[r2SCAN] Ba2RhAuGa [P4/nmm]: nearest-neighbour bond length d(Rh–Ga) = 2.52 angstrom, nearest-neighbour bond length d(Ba–Au) = 3.22 angstrom, nearest-neighbour bond length d(Ba–Rh) = 3.36 angstrom
[r2SCAN+rVV10] C4H11GaN2S2 [P2_1/c]: nearest-neighbour bond length d(N–H) = 1.02 angstrom, nearest-neighbour bond length d(H–C) = 1.09 angstrom, nearest-neighbour bond length d(Ga–S) = 2.27 angstrom, nearest-neighbour bond length d(H–S) = 2.29 angstrom
[r2SCAN] Y3Sc2Rh3 [Cmcm]: nearest-neighbour bond length d(Sc–Rh) = 2.61 angstrom, nearest-neighbour bond length d(Y–Rh) = 2.92 angstrom
[r2SCAN] Gd2AuGe [Amm2]: nearest-neighbour bond length d(Au–Ge) = 2.83 angstrom, nearest-neighbour bond length d(Gd–Ge) = 3.03 angstrom, nearest-neighbour bond length d(Gd–Au) = 3.04 angstrom
[r2SCAN+rVV10] Y8GaGe3Te4 [R-3m]: nearest-neighbour bond length d(Y–Ge) = 2.89 angstrom, nearest-neighbour bond length d(Y–Ga) = 2.92 angstrom, nearest-neighbour bond length d(Y–Te) = 3.12 angstrom
[r2SCAN+rVV10] La2AlTe [Cmcm]: first-neighbor distance r(Al–Al) = 2.79 angstrom, nearest-neighbour bond length d(La–Te) = 3.21 angstrom
[r2SCAN+rVV10] YICl [C2/m]: nearest-neighbour bond length d(Y–Cl) = 2.77 angstrom, nearest-neighbour bond length d(Y–I) = 3.10 angstrom
[r2SCAN] Fe3Pd5 [Cmmm]: nearest-neighbour bond length d(Fe–Pd) = 2.62 angstrom
[r2SCAN] Cu6Au2Al [C2/m]: first-neighbor distance r(Cu–Cu) = 2.47 angstrom, nearest-neighbour bond length d(Cu–Au) = 2.59 angstrom, nearest-neighbour bond length d(Cu–Al) = 2.61 angstrom
[r2SCAN] NaZnMoO4(OH) [Pnma]: nearest-neighbour bond length d(O–H) = 0.97 angstrom, nearest-neighbour bond length d(Mo–O) = 1.75 angstrom, nearest-neighbour bond length d(Zn–O) = 1.94 angstrom, nearest-neighbour bond length d(Na–O) = 2.28 angstrom
[r2SCAN] CrMn2AsN [I-42m]: nearest-neighbour bond length d(Mn–N) = 2.03 angstrom, nearest-neighbour bond length d(Cr–N) = 2.10 angstrom, nearest-neighbour bond length d(Mn–As) = 2.57 angstrom
[r2SCAN+U] Ba4Bi3FeO12 [Im-3m]: nearest-neighbour bond length d(Fe–O) = 2.06 angstrom, nearest-neighbour bond length d(Bi–O) = 2.13 angstrom, nearest-neighbour bond length d(Ba–O) = 3.01 angstrom
[r2SCAN] RhPt2Cu [P4/mmm]: first-neighbor distance r(Pt–Pt) = 2.71 angstrom, nearest-neighbour bond length d(Rh–Cu) = 2.71 angstrom
[r2SCAN+rVV10] BiSn3S6 [P2_1/m]: nearest-neighbour bond length d(Sn–S) = 2.53 angstrom, nearest-neighbour bond length d(Bi–S) = 2.68 angstrom
[r2SCAN] La2VIr4Si3 [P-4m2]: nearest-neighbour bond length d(Ir–Si) = 2.44 angstrom, nearest-neighbour bond length d(V–Ir) = 2.48 angstrom, nearest-neighbour bond length d(La–Ir) = 3.18 angstrom
[r2SCAN+rVV10] Y4CSb2 [I4/mmm]: nearest-neighbour bond length d(Y–C) = 2.38 angstrom, nearest-neighbour bond length d(Y–Sb) = 3.12 angstrom
[r2SCAN+rVV10] As2O3 [P2_1]: nearest-neighbour bond length d(As–O) = 1.78 angstrom
[r2SCAN+U] Mn3TiSb2(PO4)6 [P1]: nearest-neighbour bond length d(P–O) = 1.50 angstrom, nearest-neighbour bond length d(Mn–O) = 1.85 angstrom, nearest-neighbour bond length d(Ti–O) = 1.90 angstrom, nearest-neighbour bond length d(Sb–O) = 2.00 angstrom
[r2SCAN+rVV10] C4H4Br2O4 [P2_1/c]: nearest-neighbour bond length d(H–O) = 1.00 angstrom, nearest-neighbour bond length d(C–H) = 1.09 angstrom, nearest-neighbour bond length d(C–O) = 1.22 angstrom, nearest-neighbour bond length d(C–Br) = 1.96 angstrom
[r2SCAN] La5Ag5Zn2 [C2/m]: nearest-neighbour bond length d(Ag–Zn) = 2.65 angstrom, first-neighbor distance r(Ag–Ag) = 3.03 angstrom, nearest-neighbour bond length d(La–Ag) = 3.15 angstrom, nearest-neighbour bond length d(La–Zn) = 3.20 angstrom
[r2SCAN] CaPd5In2 [Immm]: nearest-neighbour bond length d(Pd–In) = 2.66 angstrom, nearest-neighbour bond length d(Ca–Pd) = 2.89 angstrom
[r2SCAN+rVV10] Eu4P2I3 [P-3m1]: nearest-neighbour bond length d(Eu–P) = 2.89 angstrom, nearest-neighbour bond length d(Eu–I) = 3.20 angstrom
[r2SCAN] Y6MgZn5 [Immm]: nearest-neighbour bond length d(Y–Zn) = 3.04 angstrom, nearest-neighbour bond length d(Y–Mg) = 3.17 angstrom
[r2SCAN] Ca2RuGe2 [C2/m]: nearest-neighbour bond length d(Ru–Ge) = 2.44 angstrom, nearest-neighbour bond length d(Ca–Ge) = 2.96 angstrom
[r2SCAN] MgPd2Sb2 [Pmmn]: nearest-neighbour bond length d(Mg–Pd) = 2.76 angstrom, nearest-neighbour bond length d(Pd–Sb) = 2.76 angstrom
[r2SCAN] Y6CoRh2 [P2_1/c]: nearest-neighbour bond length d(Y–Co) = 2.57 angstrom, nearest-neighbour bond length d(Y–Rh) = 2.77 angstrom
[r2SCAN] Sc2MgB6 [P6/mmm]: first-neighbor distance r(B–B) = 1.78 angstrom, nearest-neighbour bond length d(Sc–B) = 2.51 angstrom, nearest-neighbour bond length d(Mg–B) = 2.52 angstrom
[r2SCAN] Sr2PdRhO6 [C2/m]: nearest-neighbour bond length d(Rh–O) = 1.97 angstrom, nearest-neighbour bond length d(Pd–O) = 2.04 angstrom, nearest-neighbour bond length d(Sr–O) = 2.40 angstrom
[r2SCAN] La8RhIr4 [R-3m]: nearest-neighbour bond length d(La–Ir) = 2.85 angstrom, nearest-neighbour bond length d(La–Rh) = 2.95 angstrom
[r2SCAN+rVV10] C12H11CdN9O3 [C2]: nearest-neighbour bond length d(O–H) = 0.97 angstrom, nearest-neighbour bond length d(C–H) = 1.08 angstrom, nearest-neighbour bond length d(C–N) = 1.17 angstrom, nearest-neighbour bond length d(C–O) = 1.35 angstrom, first-neighbor distance r(C–C) = 1.39 angstrom, nearest-neighbour bond length d(Cd–N) = 2.26 angstrom
[r2SCAN] BaCu4Si2 [Cmmm]: nearest-neighbour bond length d(Cu–Si) = 2.33 angstrom, nearest-neighbour bond length d(Ba–Si) = 3.46 angstrom
[r2SCAN] HfZr2Ni2Pd2As4 [Pm]: nearest-neighbour bond length d(Ni–As) = 2.35 angstrom, nearest-neighbour bond length d(Pd–As) = 2.49 angstrom, nearest-neighbour bond length d(Zr–As) = 2.60 angstrom, nearest-neighbour bond length d(Hf–As) = 2.72 angstrom